| Compound | System | Functional | Remark | Bader effective charge of ruthenium in the ground state [e] | Bader charge on core-ionised Ru, counting the hole's positive charge [e] |
|---|---|---|---|---|---|
| bare Ru(0001) | surface Ru atom (bonded to H and 9 Ru; level with the adsorbate-free surface's top heavy atom; one of 4 alike) beside reacted H2 (split into 2 × H (on Ru)), coverage 0.99 per nm² | r2SCAN on r2SCAN+rVV10 geometries | other products may be lower | 0.02 | -0.26 |